{"formula": "tetragonal In2S2Te", "sg": "I4_1md, No. 109", "xc": "DFT-LDA", "electron band mass [m0]": 0.21}
{"formula": "tetragonal Ga2PAs", "sg": "P-4m2, No. 115", "case": "(100) plane strained biaxially by +1%, remaining dimensions unchanged", "xc": "GGA-PBEsol", "electron band mass [m0]": 0.06}
{"formula": "Ti2SSe3", "case": "atomically thin sheet", "xc": "r²SCAN", "remark": "doubtful", "electron band mass [m0]": 0.92}
{"formula": "anatase TiO2", "sg": "I41/amd", "case": "+1.6% biaxial strain in the (100) plane", "lab value": "unstrained TiO2 (anatase, I41/amd): electron mass 1 m_e (approximate)", "xc": "LDA+U", "electron band mass [m0]": 0.64}
{"formula": "tetragonal Sr2ZrTiO6", "sg": "I4/m, No. 87", "case": "uniaxially strained by -2.25% along [110], zero transverse strain", "xc": "r²SCAN", "remark": "doubtful", "electron band mass [m0]": 0.81}
{"formula": "PbZrO3", "sg": "Pm-3m", "case": "on the lattice of PbTiO3", "xc": "MS2", "electron band mass [m0]": 0.24}
{"formula": "sinoite (disilicon dinitride oxide)", "case": "uniaxially strained by -1% along [100]", "xc": "DFT-LDA", "electron band mass [m0]": 0.65}
{"formula": "SbSI", "sg": "Pnma", "case": "+0.75% uniaxial strain along [001]", "xc": "DFT-LDA", "electron band mass [m0]": 0.31}